DFT results

According to r²SCAN+rVV10, Cl on Se's site in rhombohedral Bi2Se3 in R-3m (on the 6c site with 3 Bi neighbours at a mean 2.85 Å) has a distance between Cl and its nearest neighbor Bi in the +1 charge state of 2.93 Å and a displacement of Cl from the lattice site in charge state +1 of 0.13 Å.